Simulation summary

As measured, AsSe3Tl3 (R3m) has a band gap of 1.3 eV. According to DD-RSH-CAM with spin-orbit coupling, AsSe3Tl3 (#160) has a calculated band gap of 0.90 eV.

According to r2SCAN meta-GGA, Ba5O15Pa4 (#165) has a net magnetic moment of 0.00 μB per atom.

According to r2SCAN meta-GGA, a neutral O vacancy in Li2SnO3 (C2/m) (O-rich) has a formation energy of 4.40 eV.

According to r2SCAN meta-GGA, Tl3TeO3F3 (R3m) has a formation energy of -1.51 eV per atom.

At the r2SCAN+rVV10 level, CrRb3Se4(021) (#62) shows a work function of 3.79 eV.

According to r2SCAN+rVV10, ZnIn2S4 (P4122) has a formation energy of -0.78 eV per atom.

At the r2SCAN+U level, BO4V (#218) shows a formation energy of -2.40 eV per atom.

At the rev-vdW-DF2 level, Cs3Li2GeAsP2 (P-1) shows a volume of 27.9 Å³ per atom.

According to HSE06 hybrid DFT, BNaO4Si (#82) has a calculated least direct gap of 7.97 eV.

At the r2SCAN+U level, La4MgFe2O12 (R-3) shows a density of 6.60 g/cm³ and an energy above competing phases of 51 meV/atom.

According to r2SCAN meta-GGA, the (310) surface of CaCdBe(SeO4)F4 (I-4m2) has a surface energy of 0.44 J/m².

According to HSE06 hybrid DFT, BiS6Y3 (#11) has a calculated least direct gap of 2.63 eV, a calculated band gap with spin-orbit coupling of 2.07 eV, a density of 4.65 g/cm³ and an energy above competing phases of 31 meV/atom.

At the the study of a defect (r2SCAN+rVV10, against HSE06's band edges) level, the H interstitial (H_i) in AlC2NSi2 (#36) shows a defect's formation energy in mid-gap, under the growth that favours it of 2.42 eV.

At the r2SCAN meta-GGA level, TcV2 (#164) shows a volume of 13.4 Å³ per atom.

According to r2SCAN meta-GGA, BaS16Sc15 (#166) (nonmagnetic calculation) has a formation energy of -2.11 eV per atom.

According to r2SCAN meta-GGA, K2Na13(201) (#136) has a surface energy of 0.21 J/m².

In the lab, Fe (Im-3m) shows a bulk modulus of 172 GPa (bcc). According to r2SCAN meta-GGA, bcc Fe (#229) has a bulk modulus of 177 GPa.

At the HSE06 hybrid DFT level, Cl38FHK8PbSn7Sr8 (#1) shows a calculated band gap of 4.03 eV.

According to r2SCAN meta-GGA, the (001) surface of ZrTi4N5 (I4/m) has a surface energy of 1.43 J/m².

According to HSEsol, Cs16Ag8Bi7IrBr48 (I4/m) has a volume of 34.4 Å³ per atom.

According to r2SCAN meta-GGA, Be4HfO7Pb (#186) has a shear modulus of 113 GPa and a Young's modulus of 284 GPa.

According to r2SCAN+rVV10, AuIn2PdRh(115) (#26) has a surface energy of 1.30 J/m².

At the r2SCAN meta-GGA level, Os2TaZr (#225) shows a shear modulus of 67 GPa and a Young's modulus of 185 GPa.

At the the study of doping limits (r2SCAN, against HSE06's band edges) level, CaO3Pd (#11) shows a p-type doping limit above the valence-band top of -0.24 eV and a n-type doping limit below the conduction-band bottom of -0.03 eV.